Simulation summary

1. LuAcS3 (Cmcm): r²SCAN+rVV10 electron effective mass m* 0.47 mₑ
2. GeBi2Se4 (R-3m): DFT (r2SCAN) electron effective mass m* 0.17 mₑ
3. Li2CsTeI (I4mm): DFT (r2SCAN) electron effective mass m* 0.44 mₑ
4. ordered Rb0.5Na0.5CaAs0.5Sb0.5 (P4mm): DFT (r2SCAN) electron effective mass m* 0.55 mₑ
5. LuLiSeTe (P3m1): MVS electron effective mass m* 0.73 mₑ
6. ordered Mg0.5Cd0.25Zn0.25O (P-42m): MGGAC electron effective mass m* 0.28 mₑ
7. VNb3O10 (Pm): rVV10 electron effective mass m* 2.12 mₑ
8. SnCuScS3 (P2_1/m): hybrid DFT (HSE06) electron effective mass m* 0.57 mₑ
9. aluminium arsenate (AlAsO4) (P2_1): DFT (PBEsol) electron effective mass m* 0.57 mₑ
10. ZnAg2F4 (I-4): hybrid DFT (HSE06) electron effective mass m* 0.60 mₑ
11. CdZn3Se3Te (R3m): HISS electron effective mass m* 0.14 mₑ
12. ordered AlAs0.2Sb0.8 (R3m): DFT (r2SCAN) electron effective mass m* 0.15 mₑ
13. VKOBr3Cl (P1): DFT (r2SCAN) (remark: doubtful) electron effective mass m* 3.28 mₑ
14. CrGaNbVO8 (Cm): PBEsol+U electron effective mass m* 3.52 mₑ
15. half-Heusler titanium cobalt antimonide: WC electron effective mass m* 2.06 mₑ
16. ordered MgZnSn0.5Si0.5O4 (C2/m): hybrid DFT (HSE06) electron effective mass m* 0.32 mₑ